Computed values

Y<sub>3</sub>RhNi in P2<sub>1</sub>/m, monoclinic, (010) facet, 11.8 Å film | PET-OMat-S (machine-learned potential) | surface energy: 1.02 J/m2
ScHf<sub>2</sub>NbO<sub>8</sub> in I-4, tetragonal, neutral hafnium vacancy (4-fold site), 24-atom cell | DSH (remark: doubtful) | calculated widest band gap in the vicinity of the Fermi level: 3.758 eV
Sn<sub>3</sub>SbBi<sub>3</sub> in P-1, triclinic, neutral bismuth self-interstitial, 28-atom cell, from the pure elements | optB88-vdW (remark: doubtful: it includes the strain energy of another functional's geometry) | energy of formation: 2.56 eV
AlGaSSe2 in Cc | PET-MAD-S 1.6 (machine-learned potential) | S-wave velocity of the polycrystalline material: 2.374 km/s | elastic-constant Debye temperature T<sub>D</sub>: 270.1 K
NiAgF<sub>2</sub> in R-3m, rhombohedral, (11-20) facet, 4.4 Å film | HISS | magnetization M: 0.42 μB/atom
Ba4SeTe3 in Cmmm, neutral Ba vacancy (next to 2 Se and 4 Te), 32-atom cell | DD-r2SCANH (remark: doubtful: the k-mesh, or the interpolation on it, may be too coarse) | calculated widest band gap in the vicinity of the Fermi level: 2.134 eV
SrAg<sub>2</sub>SiSSe<sub>3</sub> in P1, triclinic, neutral selenium vacancy (site 1 of 3), 32-atom cell, from the pure elements | HSE06 | energy of formation: 2.05 eV
In<sub>7</sub>As<sub>3</sub>Sb<sub>4</sub> in R3m, rhombohedral | HSE06 | calculated energy gap between occupied and unoccupied states: 0.000 eV
FrLiHgSe2 in I-4m2 | HSE03 | calculated smallest valence-to-conduction band gap at the same k-point: 1.491 eV
NdP in Fm-3m, cubic, (001) facet, 8.7 Å film | BLYP+U (remark: doubtful: the run may have ended in a false, metastable or unconverged electronic or spin state) | highest spin magnetic moment among all atomic sites: 3.160 Bohr magnetons
Ag<sub>6</sub>TeO<sub>8</sub> in R-3, rhombohedral, neutral hydrogen interstitial defect, 30-atom cell, from the pure elements | HSE06 (remark: doubtful: it includes the strain energy of another functional's geometry) | energy of formation: -0.89 eV
Al<sub>2</sub>B<sub>4</sub>N<sub>5</sub>As in R3, rhombohedral | r2SCAN | unit-cell parameter a: 4.988 Å | c-axis length: 15.16 Å
CsAlSe<sub>2</sub> in C2/c, monoclinic | HSE06 | volume per atom: 35.6 Å³/atom
IrRh3 in Pm-3m, Co substituting for Rh, 1 in 24 | PBEsol | ΔE<sub>sub</sub>: 0.20 eV
La<sub>4</sub>SnPTe<sub>2</sub> in P2/m, monoclinic, neutral tellurium-on-tin antisite defect, 32-atom cell | PBEsol | electronic density of states near the Fermi level (within about 0.4 eV): 0.423 states/eV per atom
MnFePtNi in Imm2, orthorhombic, substitutional copper on the nickel site, 1 in 8 | PBEsol | ΔE<sub>sub</sub>: 0.30 eV